Q: What does r2SCAN on HSE06 geometries give for a Ga-on-N antisite defect (Ga(N)) in wurtzite GaN (space group P6_3mc) (charge +3, spin 1/2, about Cs symmetry, nucleus: Ga with 3 N at 1.85 to 1.99 Å and 1 Ga at 2.39 Å, 2.39 Å from the atom with the most spin, mean of 2 alike) (remark: this charge is never the stable one)?
A: The ⁶⁹Ga nuclear quadrupole coupling eQV_zz/h is 72.1 MHz and the atomic spin population (Voronoi partitioning) is 0.059 electrons.